{"compound": "OH-terminated α-quartz SiO2(0001) (9.7 geminal OH per nm²) after uptake of 0.7 HF per nm²", "system": "removal of one surface atom as H2O(g), 1.44 nm² slab cell", "method": "rev-vdW-DF2//r2SCAN+rVV10", "remark": "not checked against measurements; an upper bound", "ΔE_removal at the most favorable site found, with any ligands drawn from the surface [eV]": 0.65}
{"compound": "the reaction Hf(N(CH3)2)(NH2)* → Hf(N(CH3)2)* + NH2* on Hf/N-terminated HfN(100)", "method": "rev-vdW-DF2", "remark": "this method missed its lab check; the program warned about an electronic state; the top lies below the separated reactants or products", "reaction barrier measured from the adsorbed reactant [eV]": 1.38}
{"compound": "low-density non-crystalline InGaZnO4 (mass density 5.53 g/cm³)", "system": "O atom (bonded to 4 In; 3.56 Å from the defect) at interstitial H (charge -1; as a hydroxyl; nearest metals Zn at 2.4 Å, Ga at 2.4 Å, Ga at 2.5 Å, Ga at 2.6 Å and In at 2.7 Å)", "method": "LAK on r2SCAN geometries", "remark": "such values missed their lab check; a learned potential made the glass; metals trap two of the electrons, and in HSE06 such forms are almost never as stable as charge +1; includes a lasting rearrangement of the glass", "NQCC C_Q for ¹⁷O [MHz]": -1.36}
{"compound": "β-Ga2O3", "space_group": "C2/m", "system": "interstitial B, in the lowest form on its migration path", "method": "DFT-r2SCAN", "remark": "a rival form or path lies close; not checked against measurements", "relaxation volume for q = +3, E_F at the VBM [Å³]": 8.4, "relaxation volume in charge state +3 with the Fermi level at the conduction band minimum [Å³]": 30.0}
{"compound": "Cl atom loss from gaseous ZrCl3 to form ZrCl2", "method": "r2SCAN-D4//ωB97X-D3(BJ)", "remark": "not checked against measurements", "D_0 [eV]": 5.29}
{"compound": "gas-phase dissociative ionization e⁻ + ZnMe(nPr) → ZnMe + nPr⁺ (rearranged) + 2 e⁻", "method": "B2GP-PLYP-D3(BJ)//ωB97X-D3(BJ)", "remark": "not checked against measurements", "thermochemical threshold at 0 K [eV]": 10.04}
{"compound": "gaseous Ir(CO)2", "system": "name: dicarbonyliridium", "method": "r2SCAN-D4//ωB97X-D3(BJ)", "remark": "not checked against measurements", "vertical ionization energy [eV]": 8.56, "adiabatic electron affinity (EA_a) [eV]": 2.26, "anion vertical detachment energy [eV]": 2.67}
{"compound": "α-aluminium oxide", "space_group": "R-3c, no. 167", "system": "defect pair of a missing Al atom and a Mg dopant on an Al site (V(Al)–Mg(Al)), charge -1, spin 1/2, about C1 symmetry, nucleus: O with 3 Al at 1.82 to 1.94 Å and 1 Mg at 1.94 Å, 2.69 Å from the atom with the most spin", "method": "DD-PBE0 on HSE06 geometries", "remark": "the ground state is unsure", "Fermi contact hyperfine coupling a_iso of ¹⁷O [MHz]": -3.08, "electron–nuclear dipolar coupling constant T for ¹⁷O (A∥ = A_iso + 2T) [MHz]": -2.78, "¹⁷O quadrupolar coupling constant C_Q [MHz]": 2.31, "spin-up minus spin-down electron count in the atom's Voronoi cell [electrons]": 0.013}
{"compound": "product complex of the gas-phase ligand exchange Cu(acac)2 + BH3 → CuH(acac) + BH2OC(CH3)(CHC(CH3)(O))", "system": "doublet; acac: acetylacetonate", "method": "r2SCAN-D4//ωB97X-D3(BJ)", "remark": "not checked against measurements", "enthalpy at 298 K with respect to the infinitely separated reactants [kJ/mol]": -84.5}
{"compound": "clean Mo(110) surface", "system": "reaction Mo(CO)6 → Mo(CO)5* + CO* at a full inhibitor layer of CF3COOH (bound by CF3COOH → C2OF3* + O* + ½ H2; 3.9 per nm²), in-plane cell area 1.54 nm²", "method": "optB88-vdW//r2SCAN+rVV10", "remark": "not checked against measurements; from a constrained structure, not a true saddle", "ΔE‡ relative to the separated reactants [eV]": 0.56, "ΔE‡ (from the adsorbed state) [eV]": 1.31, "change in transition-state energy due to the inhibitor (inhibited − uninhibited, most favorable site on each) [eV]": 4.87}
{"compound": "Au (gold)", "space_group": "Fm-3m, no. 225", "system": "(111)[-1-12] shear loading, all other σ_ij = 0", "method": "DFT-r2SCAN", "remark": "this method missed its lab check; in r2SCAN an instability sets in before the peak", "theoretical shear strength at the first true-stress peak [GPa]": 1.70, "theoretical strength as a fraction of the shear modulus (τ_th/μ)": 0.137}
{"compound": "elementary step MoO(NH3)Cl4* → MoO(NH2)Cl4* + H* on β-Mo2N(001) (Mo/N termination)", "method": "harmonic transition-state theory on r2SCAN+rVV10//rev-vdW-DF2", "remark": "the same calculation in rev-vdW-DF2 missed its lab check on barriers; may include the slab's own magnetism; a much lower path may exist", "log10 of the reverse rate constant in s⁻¹ at 300 °C, per site at unit coverages": -7.4}
{"compound": "second intermediate in the aqueous cleavage of the Si-Si bond of Si(OSiH3)3-SiH3 (a cluster model of silicon under its native oxide) by water", "system": "3 further explicit waters, in pure water, associative path; at this point: adduct", "method": "ωB97M-V/SMD//B3LYP-D4", "Si–Si(leaving group) Wiberg bond index": 0.82, "intrinsic atomic orbital partial charge on the central silicon atom [e]": 1.56, "IAO charge on the leaving Si [e]": 0.19}
{"compound": "cyclo[CH2CH2CH2CH2CH2]* on Al-terminated RuAl(100)", "method": "optB88-vdW//rev-vdW-DF2", "remark": "the same calculation in rev-vdW-DF2 missed its lab check", "energy of adsorption (negative = exothermic) [eV]": -0.48, "energy of formation from CH4(g) and H2(g) [eV]": 2.99}
{"compound": "Σ39 (752)[-111] symmetric tilt grain boundary in CsCl-type RhAl", "method": "DFT-r2SCAN", "remark": "not checked against measurements", "ideal work of separation [J m⁻²]": 2.87}
{"compound": "amorphous SiN:H network in which H makes up 20% of the atoms (Si44N62H26 cell)", "system": "reaction Si-N + CH3OH → Si-OCH3 + H-N of one molecule with one Si-N bond, at one 1.79 Å bond picked for a low transition state and for a low product, with the attacked Si bonded to 1 H and 3 N, and the leaving N to 1 H and 2 Si at angles of 109° and 136° to the bond", "method": "r2SCAN on r2SCAN+rVV10 geometries", "remark": "the same calculation in r2SCAN+rVV10 missed its lab check on reaction energies; the glass is a bond-switching model; the molecule falls apart with next to no barrier; includes a lasting rearrangement of the glass", "ΔE_rxn (vs. free molecule + empty glass, negative = favourable) [eV]": -0.87}
{"compound": "hydrogen-terminated 4H-SiC(0001) surface with one H bonded to each topmost Si", "system": "reaction Si-H* + MoOCl4 → Si-MoOCl3* + HCl, in-plane cell area 0.98 nm²", "method": "r2SCAN+rVV10", "remark": "not checked against measurements; on the hexagonally stacked one of this polytype's two terraces; the product isn't quite the equation's", "reaction energy to the fully separated products, referenced to the separated reactants [eV]": 1.84}
{"compound": "4-layer stack of GaSe in AbbA BccB AbbA BccB stacking", "system": "stacking written from the bottom layer up, anion sites capitalized", "method": "rev-vdW-DF2", "remark": "not checked against measurements", "calculated electronic band gap [eV]": 1.02}
{"compound": "Ti-doped Pbcn HfO2 (6.25 cat.% Ti)", "system": "lattice-matched to the polar phase's (001) plane under -1% biaxial strain, own minimum-energy orientation, cation disorder from a single Hf30Ti2O64 SQS", "method": "DFT (LDA)", "remark": "not checked against measurements", "relative energy with respect to the ferroelectric Pca2_1 film [meV per formula unit]": 94.0}
{"compound": "lone Ru adatom on the Ge-alloyed Co(0001) surface, with Ge in 25% of top-layer sites", "method": "r2SCAN+rVV10", "remark": "not checked against measurements; functionals disagree on its spin; the added element's arrangement is assumed", "minimum activation energy for surface diffusion by hopping [eV]": 0.330, "exchange diffusion barrier with a surface atom [eV]": 0.657}
{"compound": "the Σ9 (11 11 -1)/(-1-11)[1-10] asymmetric tilt grain boundary in fcc Ir", "method": "DFT-r2SCAN", "remark": "not checked against measurements", "ideal work of separation [J m⁻²]": 4.24}
{"compound": "CaAl2", "space_group": "Fd-3m, no. 227", "system": "Al self-interstitial (Al(i))", "method": "PBEsol + transition-state theory with r2SCAN vibrations", "remark": "the same calculation in r2SCAN missed its lab check on diffusion in compounds", "log10(D_defect / cm² s⁻¹) at 300 °C": -4.3}
{"compound": "fluorinated wurtzite ZnO(10-10), with 11.9 F per nm²", "system": "Cl atom (bonded to 3 Zn of the surface) of reacted MoO2Cl2 (split into ClMoO2 (on F, O and Zn) and Cl (on Zn)), θ = 0.75 nm⁻²", "method": "PBEsol ΔSCF on r2SCAN+rVV10 geometries", "remark": "not checked against measurements; the surface is metastable, as it has a lower form; other products may be lower", "Cl 2p3/2 binding energy minus that of Cl bonded to Mo in gaseous MoO2Cl2 [eV]": -0.74}
{"compound": "gaseous TeH(iPr)⁺", "system": "doublet, cation of: hydrido(isopropyl)tellurium", "method": "ωB97X-D3(BJ)", "Te Hirshfeld charge [e]": 0.69, "Hirshfeld charge of the monatomic H ligand on the Te center [e]": 0.07, "Hirshfeld partial charge of the i-Pr group [e]": 0.24, "Hirshfeld N_α − N_β for the Te atom": 0.92, "net Hirshfeld spin population at the lone H ligand of the central Te": 0.01, "Hirshfeld spin population on the isopropyl ligand": 0.07}
{"compound": "amorphous mixed oxide of indium, gallium and zinc in the atomic proportions 1:1:4", "system": "O atom (bonded to 1 Ga and 2 Zn; 3.30 Å from the defect) at interstitial H (charge -1; as a hydroxyl; nearest metals Zn at 2.2 Å, Zn at 2.4 Å, Zn at 2.4 Å, Ga at 2.6 Å and In at 2.9 Å)", "method": "HSE06 on r2SCAN geometries", "remark": "such values missed their lab check; a learned potential made the glass; it may ionize in a larger cell; metals trap two of the electrons, and in HSE06 such forms are almost never as stable as charge +1; the sign means little, as η is near 1", "NQCC C_Q for ¹⁷O [MHz]": 4.03}
{"compound": "TaSi2(10-12) slab containing one Si_Ta antisite defect 1.2 Å from its Si-terminated surface", "system": "structural relaxation displaces silicon from the site", "method": "rev-vdW-DF2", "remark": "this method missed its lab check on pure metals", "ΔE_sub (Si from Si(s), Ta to Ta(s)) [eV]": 2.23, "ΔE_seg (this site minus the equivalent site at 4.2 Å depth) [eV]": -1.68}
{"compound": "amorphous In-Ga-O with In:Ga = 1:2", "system": "O atom (bonded to 1 In and 2 Ga; 3.29 Å from the defect) at interstitial H (charge -1; as H on metal; nearest metals Ga at 1.5 Å, In at 3.0 Å, In at 3.0 Å, Ga at 3.1 Å and Ga at 3.2 Å)", "method": "DFT-r2SCAN", "remark": "such values missed their lab check; a learned potential made the glass; usually not the lowest form at this charge", "NQCC C_Q for ¹⁷O [MHz]": 5.99, "asymmetry parameter of the nuclear quadrupole interaction": 0.21}
{"compound": "amorphous Ga-Zn-O with Ga:Zn = 5:1", "system": "O atom (bonded to 3 Ga; 3.40 Å from the defect) at an O vacancy (charge 0; the missing O was bonded to 2 Ga and 1 Zn; nearest metals Ga at 1.6 Å, Ga at 1.8 Å, Zn at 2.5 Å, Ga at 3.0 Å and Ga at 3.3 Å)", "method": "LAK on r2SCAN geometries", "remark": "such values missed their lab check; a learned potential made the glass", "NQCC C_Q for ¹⁷O [MHz]": 5.06}
{"compound": "unsupported 6-cation-layer (101) slab cleaved from ferroelectric o-HfO2 (Pca21)", "system": "[001] polar axis, 1×2 in-plane supercell, 1 extra O²⁻ on the positive surface and 1 missing from the negative surface per 73 Å²", "method": "r2SCAN+rVV10", "remark": "not checked against measurements", "effective CN in cation plane 1, counted from the surface toward which the polarization points": 4.9, "effective CN in cation plane 2, counted from the surface toward which the polarization points": 6.4, "effective CN in cation plane 3, counted from the surface toward which the polarization points": 7.0, "effective CN in cation plane 4, counted from the surface toward which the polarization points": 6.8, "effective CN in cation plane 5, counted from the surface toward which the polarization points": 6.3, "effective CN in cation plane 6, counted from the surface toward which the polarization points": 5.0}
{"compound": "rutile (titania)", "system": "Ga dopant on a Ti site (Ga(Ti)), charge +1, spin 1, about Cs symmetry, nucleus: O with 3 Ti at 1.92 to 2.09 Å, 2.71 Å from the atom with the most spin, mean of 2 alike", "method": "r2SCAN on HSE06 geometries", "remark": "in a test radical the isotropic part was over 25% off the all-electron value", "Fermi contact hyperfine coupling a_iso of ¹⁷O [MHz]": -8.37, "electron–nuclear dipolar coupling constant T for ¹⁷O (A∥ = A_iso + 2T) [MHz]": 3.54}
{"compound": "amorphous mixed oxide of indium, gallium and zinc in the atomic proportions 10:1:1", "system": "In atom (bonded to 4 O; to 5 O without the defect; 2.05 Å from the defect) at an O vacancy (charge 0; the missing O was bonded to 3 In; nearest metals In at 1.7 Å, In at 2.1 Å, In at 2.1 Å, In at 3.1 Å and In at 3.6 Å)", "method": "DFT-r2SCAN", "remark": "such values missed their lab check, which had only other elements; a learned potential made the glass", "¹¹⁵In NMR quadrupolar coupling parameter C_Q [MHz]": 237, "asymmetry parameter of the nuclear quadrupole interaction": 0.82}
{"compound": "zinc-blende SiGe", "space_group": "F-43m", "system": "vacancy of Ge next to interstitial F, an ordered alloy, charge -2, spin 1/2, about Cs symmetry, nucleus: Si with 4 Ge at 2.39 to 2.41 Å, 2.39 Å from the atom with the most spin, mean of 2 alike", "method": "DFT-HSE06", "remark": "the isotropic part lacks core polarization", "²⁹Si isotropic hf coupling (A_xx + A_yy + A_zz)/3 [MHz]": -9.24, "axial spin-dipolar term b of the ²⁹Si A-tensor (A∥ = a_iso + 2b) [MHz]": -2.43}